First-principles data

hexagonal Y₂O₃ in P3̄m1, (0001) in-plane biaxial strain of +1%
functional: DFT (PBE)
effective mass of electrons: 0.81 m_0

Na₂MoO₄ in Cmcm, keeping the Na₂CrO₄ lattice
functional: optB88-vdW
effective mass of electrons: 4.08 m_0

HfS₂, two-dimensional structure, ε_biax = +2.25% in plane
functional: MS2
effective mass of electrons: 0.50 m_0

InSc₃O₆ in Cm
functional: DFT (PBE)
effective mass of electrons: 0.60 m_0

6H-SiC in P6₃mc, sheared by +1.8% between the [112̄0] and [0001] axes
functional: DFT (PBE)
remark: doubtful
effective mass of electrons: 0.55 m_0
expt.: unstrained SiC (6H, P63mc): electron mass = 0.61 m_e

SrAl₂ZrO₆ in R32
functional: DFT (PBE)
effective mass of electrons: 1.86 m_0

zinc blende ZnO, sheared by +1.8% between the [001] and [110] axes
functional: DFT (PBE)
effective mass of electrons: 0.13 m_0
expt.: unstrained ZnO (hexagonal, P63mc): electron mass = 0.27 m_e (300 K)

Sn₃GeO₈ in C2/m, uniaxially strained by -0.8% along [010]
functional: DFT (PBE)
effective mass of electrons: 0.18 m_0

Cs₂SiCl₂F₄ in I4/mmm
functional: DFT (PBEsol)
effective mass of electrons: 0.50 m_0

TiO₂ in Fd3̄m, (001) in-plane biaxial strain of +1.2%
functional: LAK
effective mass of electrons: 1.05 m_0
expt.: unstrained TiO2 (anatase, I41/amd): electron mass = 1 m_e (smallest effective mass, slightly oxygen-deficient)

HfSn3O8 in P2, on the lattice of HfTi3O8
functional: SCAN
effective mass of electrons: 0.33 m_0

Ca₂ZnO₂Cl₂ in I4/mmm
functional: DFT (PBEsol)
remark: doubtful
effective mass of electrons: 0.77 m_0

Al₂O₃ in R3m, (0001) in-plane biaxial strain of -1%
functional: DFT (PBE)
effective mass of electrons: 0.36 m_0

ScAlN2 in P4/mmm
functional: DFT (PBE)
effective mass of electrons: 0.24 m_0

WMo₃Te₈ in Imm2, (010) in-plane biaxial strain of -1%
functional: DFT-LDA
remark: doubtful
effective mass of electrons: 0.44 m_0

Zn₂SSe in P3m1, uniaxially strained by +1% along [0001]
functional: DFT (PBEsol)
effective mass of electrons: 0.13 m_0

tridymite-type AlPO₄ in P6₃mc, (0001)-plane biaxial strain: +2.4%, cell clamped out of plane
functional: DFT (PBE)
effective mass of electrons: 0.57 m_0

HfSn₃S₈ in R3̄m, uniaxially strained by -1.5% along [11̄00]
functional: mBJ
effective mass of electrons: 0.47 m_0

NaLiS2 in P3m1, -1.5% biaxial strain in the (0001) plane
functional: PBE+D3(BJ)
remark: doubtful: the differences between the cells may be largely numerical noise or rounding
effective mass of electrons: 0.49 m_0

PbSnCl₄ in R3̄m
functional: DFT-LDA
effective mass of electrons: 0.52 m_0

W₂MoO₉ in Cmmm, (001) in-plane biaxial strain of +1.2%
functional: DFT (PBEsol)
remark: doubtful: the gap is so narrow that the bands may be inverted
effective mass of electrons: 0.23 m_0

Mg₅ZnO₆ in P31m
functional: GLLB-SC
effective mass of electrons: 0.42 m_0

2H-SnS₂, (0001) in-plane biaxial strain of +1.6%
functional: PBEsol+D3
effective mass of electrons: 0.35 m_0

GeSi3O8 in C2, +1% biaxial strain in the (001) plane
functional: r2SCAN meta-GGA
effective mass of electrons: 0.58 m_0

TaVO5 in Pm, at 9 GPa
functional: DFT-LDA
remark: doubtful
effective mass of electrons: 1.15 m_0

La₃Si₂N₃O₄ in Immm, (001) in-plane biaxial strain of +1.5%
functional: vdW-DF-cx
effective mass of electrons: 0.51 m_0

rhombohedral BiAlO₃, uniaxially strained by -1.2% along [0001]
functional: DFT (PBEsol)
effective mass of electrons: 0.41 m_0

Sb₂Se₃ in Pnma, uniaxially strained by +0.75% along [010]
functional: GLLB-SC
remark: doubtful
effective mass of electrons: 0.22 m_0
expt.: unstrained Sb2Se3 (Pnma): electron mass = 2.2 m_e

W₃MoS₈ in P6̄m2
functional: rVV10
effective mass of electrons: 0.72 m_0

SrTiN₂ in P4/nmm, at 5 GPa
functional: DFT (PBEsol)
remark: doubtful
effective mass of electrons: 0.20 m_0

thortveitite-type In₂Ge₂O₇, at 6 GPa
functional: DFT (PBEsol)
effective mass of electrons: 0.25 m_0

MgCdZn₂S₄ in Amm2, (010) in-plane biaxial strain of +3.6%
functional: WC
effective mass of electrons: 0.16 m_0